Simulation summary

## wurtzite GaN, Ca on the Ga site adjacent to Ge on the Ga site, ground-state configuration in each charge state
HSEsol results
remark: not checked against measurements
lowest eigenvalue of the elastic dipole tensor in charge state 0 (positive for lattice expansion): 10.6 eV
second-largest principal component of the elastic dipole tensor for charge state 0 (positive if the defect expands the lattice): 13.1 eV
largest eigenvalue of the defect force-dipole tensor at charge 0 (positive when the defect expands the lattice): 13.4 eV

## rhombohedral LaAlO3, Hf on the Al site adjacent to a missing O atom, ground-state configuration in each charge state
DD-r²SCAN results
remark: rough, as the host's stress is far from linear; the supercell may bias an open shell's anisotropy; not checked against measurements
lowest eigenvalue of the elastic dipole tensor in charge state 0 (positive for lattice expansion): 14.1 eV
second-largest principal component of the elastic dipole tensor for charge state 0 (positive if the defect expands the lattice): 14.4 eV
largest eigenvalue of the defect force-dipole tensor at charge 0 (positive when the defect expands the lattice): 21.4 eV

## β-Si3N4 (P63/m), P on Si's site next to Ti on Si's site, in its lowest form at each charge
DFT (r2SCAN) results
remark: not checked against measurements
lowest eigenvalue of the elastic dipole tensor in charge state +1, with the Fermi level at the VBM (positive for lattice expansion): 2.5 eV
median eigenvalue of P_ij for q = +1 and E_F = E_v (positive = lattice expansion): 5.6 eV
elastic dipole tensor, max. principal value (q = +1, E_F at VBM, > 0 for expansion): 10.6 eV

## HfO2 (Pca21), La on Hf's site next to Mg on Hf's site, in its lowest form at each charge
DD-r²SCAN results
remark: not checked against measurements
lowest eigenvalue of the elastic dipole tensor in charge state -1, with the Fermi level at the VBM (positive for lattice expansion): 9.8 eV
median eigenvalue of P_ij for q = -1 and E_F = E_v (positive = lattice expansion): 18.6 eV
elastic dipole tensor, max. principal value (q = -1, E_F at VBM, > 0 for expansion): 22.6 eV

## 4H-SiC, antisite Si on the C sublattice adjacent to a N interstitial, ground-state configuration in each charge state
hybrid DFT (HSE06) results
remark: not checked against measurements
lowest eigenvalue of the elastic dipole tensor in charge state +1, with the Fermi level at the VBM (positive for lattice expansion): 6.2 eV
median eigenvalue of P_ij for q = +1 and E_F = E_v (positive = lattice expansion): 28.3 eV
elastic dipole tensor, max. principal value (q = +1, E_F at VBM, > 0 for expansion): 42.9 eV

## wurtzite ZnO, Nb on the Zn site, ground-state configuration in each charge state
DD-r²SCAN results
remark: not checked against measurements
lowest eigenvalue of the elastic dipole tensor in charge state +3, with the Fermi level at the VBM (positive for lattice expansion): 13.1 eV
median eigenvalue of P_ij for q = +3 and E_F = E_v (positive = lattice expansion): 20.7 eV
elastic dipole tensor, max. principal value (q = +3, E_F at VBM, > 0 for expansion): 20.7 eV

## alpha-quartz SiO2 (P3221), Sn on Si's site next to interstitial O, in its lowest form at each charge
DFT (r2SCAN) results
remark: not checked against measurements
lowest eigenvalue of the elastic dipole tensor in charge state 0 (positive for lattice expansion): 2.3 eV
second-largest principal component of the elastic dipole tensor for charge state 0 (positive if the defect expands the lattice): 6.2 eV
largest eigenvalue of the defect force-dipole tensor at charge 0 (positive when the defect expands the lattice): 11.0 eV

## hafnon (HfSiO4), Al on the Si site adjacent to a missing O atom, ground-state configuration in each charge state
hybrid DFT (HSE06) results
remark: not checked against measurements
lowest eigenvalue of the elastic dipole tensor in charge state +1, with the Fermi level at the VBM (positive for lattice expansion): -2.5 eV
median eigenvalue of P_ij for q = +1 and E_F = E_v (positive = lattice expansion): 3.6 eV
elastic dipole tensor, max. principal value (q = +1, E_F at VBM, > 0 for expansion): 14.1 eV

## rutile SnO2, Ga on the Sn site adjacent to Sb on the Sn site, ground-state configuration in each charge state
HSEsol results
remark: the pair may not be bound; the supercell may bias an open shell's anisotropy; not checked against measurements
lowest eigenvalue of the elastic dipole tensor in charge state +2, with the Fermi level at the VBM (positive for lattice expansion): -12.8 eV
median eigenvalue of P_ij for q = +2 and E_F = E_v (positive = lattice expansion): -8.0 eV
elastic dipole tensor, max. principal value (q = +2, E_F at VBM, > 0 for expansion): 1.0 eV

## Si2N2O (Cmc2_1, #36), S interstitial, at the lowest point of the migration energy curve
hybrid DFT (HSE06) results
remark: a rival form or path lies close; not checked against measurements
lowest eigenvalue of the elastic dipole tensor in charge state 0 (positive for lattice expansion): 3.2 eV
second-largest principal component of the elastic dipole tensor for charge state 0 (positive if the defect expands the lattice): 5.6 eV
largest eigenvalue of the defect force-dipole tensor at charge 0 (positive when the defect expands the lattice): 6.8 eV

## α-Al2O3, La on the Al site adjacent to Y on the Al site, ground-state configuration in each charge state
hybrid DFT (HSE06) results
remark: the supercell may bias an open shell's anisotropy; not checked against measurements
lowest eigenvalue of the elastic dipole tensor in charge state +1, with the Fermi level at the VBM (positive for lattice expansion): 35.6 eV
median eigenvalue of P_ij for q = +1 and E_F = E_v (positive = lattice expansion): 51.2 eV
elastic dipole tensor, max. principal value (q = +1, E_F at VBM, > 0 for expansion): 57.8 eV

## Cu2O (Pn-3m), Na on Cu's site next to Zn on Cu's site, in its lowest form at each charge
HSEsol results
remark: not checked against measurements
lowest eigenvalue of the elastic dipole tensor in charge state +1, with the Fermi level at the VBM (positive for lattice expansion): 7.0 eV
median eigenvalue of P_ij for q = +1 and E_F = E_v (positive = lattice expansion): 8.0 eV
elastic dipole tensor, max. principal value (q = +1, E_F at VBM, > 0 for expansion): 9.5 eV

## diamond cubic Si (Fd-3m), In on Si's site next to In on Si's site, in its lowest form at each charge
DD-r²SCAN results
lowest eigenvalue of the elastic dipole tensor in charge state -1, with the Fermi level at the VBM (positive for lattice expansion): 7.5 eV
median eigenvalue of P_ij for q = -1 and E_F = E_v (positive = lattice expansion): 16.8 eV
elastic dipole tensor, max. principal value (q = -1, E_F at VBM, > 0 for expansion): 16.8 eV

## bixbyite In2O3 (Ia-3, #206), C on the O site adjacent to Mo on the In site, ground-state configuration in each charge state
DD-r²SCAN results
remark: not checked against measurements
lowest eigenvalue of the elastic dipole tensor in charge state +1, with the Fermi level at the VBM (positive for lattice expansion): -3.6 eV
median eigenvalue of P_ij for q = +1 and E_F = E_v (positive = lattice expansion): -1.9 eV
elastic dipole tensor, max. principal value (q = +1, E_F at VBM, > 0 for expansion): 0.1 eV

## BN (F-43m), interstitial Pt, in the lowest form on its migration path
DFT-PBEsol results
remark: not checked against measurements
lowest eigenvalue of the elastic dipole tensor in charge state 0 (positive for lattice expansion): 45.7 eV
second-largest principal component of the elastic dipole tensor for charge state 0 (positive if the defect expands the lattice): 47.8 eV
largest eigenvalue of the defect force-dipole tensor at charge 0 (positive when the defect expands the lattice): 78.0 eV

## cubic GaAs, S on the As site adjacent to a H interstitial, ground-state configuration in each charge state
DFT (r2SCAN) results
remark: the pair may not be bound
lowest eigenvalue of the elastic dipole tensor in charge state +2, with the Fermi level at the VBM (positive for lattice expansion): 4.2 eV
median eigenvalue of P_ij for q = +2 and E_F = E_v (positive = lattice expansion): 4.7 eV
elastic dipole tensor, max. principal value (q = +2, E_F at VBM, > 0 for expansion): 8.5 eV